Computed values

formula & symmetry & theory & formation energy from the elements [eV/atom] \\
\hline
Fe2Co2B & P21/m & r²SCAN & -0.21 \\
bismuth rhodium ruthenium oxide BiRhRuO$_{6}$ & No. 9 & r2SCAN+rVV10 & -1.14 \\
tantalum niobium carbide TaNb$_{2}$C$_{3}$ & No. 160 & r²SCAN & -0.66 \\
barium yttrium nitride Ba$_{3}$YN$_{3}$ & No. 11 & r²SCAN & -0.86 \\
tantalum vanadium germanide TaVGe$_{2}$ & No. 4 & r²SCAN & -0.27 \\
zirconium carbide Zr$_{9}$C & No. 7 & r²SCAN & -0.20 \\
Ga3Bi5 & P21/m & r2SCAN+rVV10 & 0.06 \\
FeCuAsI & No. 4 & r2SCAN+rVV10 & -0.09 \\